First-principles data

[PBEsol] In3GaAl2Sb6 (Cm), -2.4% [100] uniaxial strain: longest distance from In to its first shell of neighbours = 2.794 Å, mean transverse strain = 0.620 %
[PBEsol] AuIn2Sb2 (P-1), (001) in-plane biaxial strain of -1.5%: longest distance from In to its first shell of neighbours = 3.767 Å, strain normal to the (001) plane = 0.801 %
[PBE] Sc5InN6 (C2/m), (001) in-plane biaxial strain of +0.8%: longest distance from In to its first shell of neighbours = 2.350 Å, strain normal to the (001) plane = -0.524 %
[PBEsol] In2SbCl (Pmn21), -2% [010] uniaxial strain: longest distance from In to its first shell of neighbours = 3.193 Å, mean transverse strain = 0.552 %
[PBEsol] Ba2InSbSe5 (Cmc21): longest distance from In to its first shell of neighbours = 2.668 Å
[PBE] In2GaAlAs4 (Pmm2), (100) in-plane biaxial strain of +1%: longest distance from In to its first shell of neighbours = 2.669 Å, strain normal to the (100) plane = -0.619 %
[PBE] InGaBSb3 (Cm), -1% uniaxial strain along [010]: longest distance from In to its first shell of neighbours = 2.864 Å, mean transverse strain = 0.206 %
[PBEsol] Na5InS4 (P21/m), (010) in-plane biaxial strain of +0.75%: longest distance from In to its first shell of neighbours = 2.492 Å, strain normal to the (010) plane = -0.643 %
[r2SCAN] AuAg7InSn (Pm), +0.8% uniaxial strain along [001]: longest distance from In to its first shell of neighbours = 3.135 Å, mean transverse strain = -0.296 %
[PBEsol] InGa3Al2N6 (Cm), +1% uniaxial strain along [100]: longest distance from In to its first shell of neighbours = 2.136 Å, mean transverse strain = -0.268 %
[PBEsol] In2AlN3 (Cmc21): longest distance from In to its first shell of neighbours = 2.182 Å
[r2SCAN] Cu2In3 (C2/m), at 7.5 GPa: longest distance from In to its first shell of neighbours = 2.698 Å, change in volume = -8.711 %
[PBEsol] AgInCuSn (Pm), (001) in-plane biaxial strain of -1.2%: longest distance from In to its first shell of neighbours = 3.212 Å
[r2SCAN] ordered In0.5Al0.5N (Cm), (100) in-plane biaxial strain of +2.4%: longest distance from In to its first shell of neighbours = 2.225 Å, strain normal to the (100) plane = -1.649 %
[PBEsol] Mg2HgIn2Pb (Pm), (010) in-plane biaxial strain of -2%: longest distance from In to its first shell of neighbours = 3.645 Å, strain normal to the (010) plane = 2.087 %
[r2SCAN] ZnInAlO4 (Imma): longest distance from In to its first shell of neighbours = 2.162 Å
[PBE] InAlO3 (Cc), -1.5% uniaxial strain along [010]: longest distance from In to its first shell of neighbours = 2.174 Å, mean transverse strain = 0.490 %
[PBE] Pt3In3Sn2 (Pmm2), (100) in-plane biaxial strain of +0.5% (remark: doubtful: the k-mesh, or the interpolation on it, may be too coarse): longest distance from In to its first shell of neighbours = 3.217 Å, strain normal to the (100) plane = -0.464 %
[PBEsol] InAlAsSb (Pmm2), +1.2% [001] uniaxial strain: longest distance from In to its first shell of neighbours = 2.779 Å, mean transverse strain = -0.403 %
[PBEsol] Y2ScInN4 (P2/m), (010) in-plane biaxial strain of -1.5%: longest distance from In to its first shell of neighbours = 2.365 Å, strain normal to the (010) plane = 0.896 %
[PBE+D3(BJ)] monoclinic InSe, (001) in-plane biaxial strain of +2.4%: longest distance from In to its first shell of neighbours = 2.845 Å, strain normal to the (001) plane = -4.738 %
[PBEsol] Sc2InN3 (C2/m), +0.75% uniaxial strain along [001]: longest distance from In to its first shell of neighbours = 2.335 Å, mean transverse strain = -0.166 %
[PBE] AgCdInSb2 (Cmc21): longest distance from In to its first shell of neighbours = 3.154 Å
[PBEsol] In3Al3PAs5 (Cm), -4.5% uniaxial strain along [001]: longest distance from In to its first shell of neighbours = 2.629 Å, mean transverse strain = 1.213 %